ScZrIrCu (F-43m)
functional: DFT (r2SCAN)
L* (CIELAB colour): 71
a* (CIELAB colour): -2
CIE 1976 b* coordinate: 12
CIELAB chroma C*: 13

orthorhombic NiLa2Sb (No. 62)
functional: r2SCAN+rVV10
elastic constant C44: 36.8 GPa
elastic constant C55: 29.7 GPa
elastic constant C66: 37.6 GPa